Simulation summary

Crystal	Space group	Method	E$_f$ [eV per atom]
Rb$_3$BiSc$_2$Se$_6$	C2/m	r²SCAN+rVV10	-1.5
VMoB$_3$	Cmcm	r²SCAN	-0.7
Pt2TlSn	Pmmn	r²SCAN	-0.4
ScPtZn$_{11}$	C2/m	r²SCAN	-0.3
C17H20ClN	P21	r²SCAN+rVV10	-0.1
La$_2$RhPd$_3$P$_4$	P-4m2	r²SCAN	-1.1
Ni$_2$PdNpO$_8$	Cmmm	r²SCAN+U	-1.4
Cu$_2$Cd$_3$Br$_8$	C2/m	r²SCAN+rVV10	-0.8